Calculated properties

Crystal, Symmetry, Theory, Result
LiPu2Cl6, P21/c, r2SCAN+rVV10, energy of formation -2.4 eV per atom
Rb2Y2PtO6, C2/m, r²SCAN, hole mass (at 6° from [10−1]) 4.3 m_e; hole mass (along b) 7.4 m_e; hole mass (at 4° from [101]) 12 m_e
TiV5C4, C2/m, r²SCAN, field gradient Vzz (Ti) -1.34 ×10²¹ V/m²; field gradient's asymmetry (Ti) 0.69; quadrupole coupling size (Ti) 7.99 MHz; highest NQR line (Ti) 1.63 MHz
Cu₆PaO₈Cl, Fm3̄m, r²SCAN, energy of formation -1.5 eV per atom